Calculated properties

transition-state theory on optB88-vdW//r2SCAN+rVV10 predicts that the reaction [CHO2]* + MoO2Cl2 → Cl* + [CHO2]MoO2Cl* at a full inhibitor layer of HCOOH (bound by HCOOH → CHO2* + ½ H2; 5.6 per nm²), less one molecule per cell, on clean TiN (100) facet (at a gas pressure of 10 Pa, in a 1.78 nm² simulation cell) (remark: not checked against measurements; with estimated vibrations) has a log10 of the surface reaction rate constant relative to the adsorbed state, k in s⁻¹, T = 400 °C of 5.6.